tetragonal CaPdF4 in I4/mcm was studied in r2SCAN+rVV10, where its formation energy equals -2.85 eV per atom.
Within DFT-r2SCAN, Cr5Se7Cl in R3m is found to have a formation energy of -0.86 eV per atom.
Within DFT-r2SCAN, KTaMoO6 in Ima2 (no spin) is found to have a formation energy of -2.58 eV per atom.
Within r2SCAN+rVV10, Sr2CaAsN in Imma is found to have a formation energy of -1.19 eV per atom.
Within DFT-r2SCAN, La2Fe2Co12Pt3 in R3m is found to have a formation energy of -0.22 eV per atom.
Within DFT-PBE, orthorhombic CeCu3Al6 in Amm2 is found to have a formation energy of -0.24 eV per atom.
tetragonal K2FeF7 in I4/mmm was studied in r2SCAN+U, where its formation energy equals -2.32 eV per atom.
PmIr2P2 in P3121 was studied in DFT-r2SCAN, where its formation energy equals -1.09 eV per atom.
hexagonal KLuPo2 in P63/mmc was studied in r2SCAN+rVV10, where its formation energy equals -1.27 eV per atom.
V2O3F4 in P-1 was studied in r2SCAN+U, where its formation energy equals -2.61 eV per atom.
tetragonal LuU4O4S5 in I4/mmm was studied in DFT-r2SCAN, where its formation energy equals -2.80 eV per atom.
Within r2SCAN+U, orthorhombic CaFeSiO4 in Imma is found to have a formation energy of -2.69 eV per atom.
Within DFT-r2SCAN, Sm7Cd6Si2 in Cmmm is found to have a formation energy of -0.48 eV per atom.
trigonal ScBe2C2 in P-3m1 was studied in DFT-r2SCAN, where its formation energy equals -0.29 eV per atom.
monoclinic Li3Ni3MnO8 in C2/m was studied in r2SCAN+U, where its formation energy equals -1.57 eV per atom.
Within DFT-r2SCAN, orthorhombic LiRhSnO4 in Imma is found to have a formation energy of -1.63 eV per atom.
delta-lithium aluminum oxide was studied in DFT-r2SCAN, where its formation energy equals -2.94 eV per atom. Measurements on LiAlO2 (phase not stated) find a formation enthalpy of -1189.6 kJ/mol (298 K).
K2Na(NO3)3 in P31 was studied in r2SCANh, where its formation energy equals -1.00 eV per atom.
Within DFT-r2SCAN, monoclinic CoFeVO5 in C2/c is found to have a formation energy of -1.92 eV per atom.
Within DFT-r2SCAN, tetragonal VReTcP in I-4 is found to have a formation energy of -0.52 eV per atom.
rhombohedral Ce2Mg14Hg3 in R-3m was studied in DFT-PBE, where its formation energy equals -0.12 eV per atom.
Within r2SCAN+U, monoclinic calcium chromite in P2/c is found to have a formation energy of -2.68 eV per atom. In the lab, CaCr2O4 (phase not stated) shows a formation enthalpy of -1830 kJ/mol (298 K).
CoOs4Ir4 in I4/mmm was studied in DFT-PBE, where its formation energy equals 0.05 eV per atom.
rhombohedral LaPI6 in R3 (treated as non-magnetic) was studied in r2SCAN+rVV10, where its formation energy equals -0.83 eV per atom.